| Formula | Space group | Case | Theory | Remark | Result |
|---|---|---|---|---|---|
| BaCoNd2O5(015) surface | No. 71 | - | DFT (r2SCAN) | - | E_surf 0.93 J/m² |
| CaHfN2 | No. 166 | - | DFT (r2SCAN) | - | enthalpy of formation -1.82 eV atom⁻¹ |
| Bi5O9Sr | No. 1 | - | r2SCAN+rVV10 | - | exfoliation energy (E_exf) 31.3 meV/Å² |
| N6Zn | No. 5 | - | DFT (r2SCAN) | - | single-particle level of the hole polaron measured from the VBM 1.82 eV; self-trapped hole (STH) binding energy 0.707 eV |
| Ca7CuNi12O32 | No. 8 | - | r2SCAN+U | - | enthalpy of formation -1.48 eV atom⁻¹ |
| hexagonal BMg3N3 | - | - | DFT (r2SCAN) | - | G-modulus 41 GPa; elastic modulus (E) 110 GPa |
| GeSiS4 | P21/c | - | DFT (r2SCAN) | or more | effective hole mass m_h* along the direction of largest mass 50 m0 |
| GeSc2Se | No. 141 | - | r2SCAN+rVV10 | - | compression modulus 85 GPa |
| Zn4Se3S | R3m | interstitial C | r2SCAN, against HSE06's band edges | - | depth of the donor charge transition level from the CBM 1.60 eV; acceptor level above the VBM 1.96 eV; ionization energy of the deepest defect level, measured from the nearer band edge 0.88 eV |
| Mn3Co4Ga | Im-3m | (110) surface | RPBE | - | RPBE molecular adsorption energy of N2 -0.40 eV |
| ordered Mg0.5Zn0.5Te | No. 115 | - | DD-r2SCANH with spin-orbit coupling | - | DD-r2SCANH minimum direct gap minus fundamental gap 0.00 eV |
| BaCdSe4Si | No. 40 | - | hybrid DFT (HSE06) | - | computed min. direct gap 3.13 eV; mass per unit volume 4.69 g/cm^3; E_hull (compound itself excluded from the hull) -13 meV/atom |